{"formula": "Ti2CrPd", "sg": "P4/mmm", "xc": "r2SCAN", "absorption of a small sphere in water (400 to 700 nm) [μm²/μm³]": 11, "absorption of a small sphere in water (700 to 1350 nm) [μm²/μm³]": 4.6}
{"formula": "orthorhombic Ta3Ru", "sg": "Immm", "xc": "r2SCAN", "interband ε2 (3 eV)": 18, "interband ε2 (5 eV)": 15}
{"formula": "tetragonal Li2CaPuF8", "sg": "I-4", "xc": "r2SCAN", "net moment [μB/atom]": 0.3}
{"formula": "Y3Ga2", "sg": "P4/mbm", "xc": "r2SCAN", "shear modulus [GPa]": 40.1, "Young's modulus [GPa]": 99.9, "Poisson ratio": 0.24, "density [g/cm³]": 5.31, "hydrostatic bulk modulus [GPa]": 65.2, "universal anisotropy index": 0.63}
{"formula": "C13H12Cl2N4OPb", "sg": "P-1", "xc": "r²SCAN+rVV10", "hole mass (at 5° from [101]) [m_e]": 2.2, "hole mass (at 14° from [10−1]) [m_e]": 5.4, "hole mass (at 4° from the normal to the ac plane) [m_e]": 44}
{"formula": "orthorhombic NaPd5As2", "sg": "Immm", "xc": "r2SCAN", "permittivity at 633 nm (ε1)": -3.5, "permittivity at 633 nm (ε2)": 15}
{"formula": "orthorhombic YbRhAl", "sg": "Pnma", "xc": "r2SCAN", "wavelength (dip in reflectance) [nm]": 440, "reflectance (dip in reflectance) [%]": 53}
{"formula": "tetragonal Ti2Mo2Rh", "sg": "I4/mmm", "xc": "r2SCAN", "nearest neighbours (Mo–Mo) [Å]": 2.67, "nearest neighbours (Ti–Rh) [Å]": 2.70}
{"formula": "tetragonal SrYIn2", "sg": "P4/mmm", "xc": "r2SCAN", "interband ε2 (3 eV)": 8.4, "interband ε2 (5 eV)": 5.3}
{"formula": "K2HgUI6", "sg": "R3", "xc": "r²SCAN+U", "nearest neighbours (U–I) [Å]": 3.03, "nearest neighbours (K–I) [Å]": 3.53, "nearest neighbours (Hg–I) [Å]": 3.89}
{"formula": "rhombohedral SrCo6S8", "sg": "R-3", "xc": "HSE06", "computed band gap [eV]": 0.7}
{"formula": "rhombohedral CoSnF6", "sg": "R-3", "xc": "r²SCAN+U", "Curie Weiss temperature [K]": -6.3}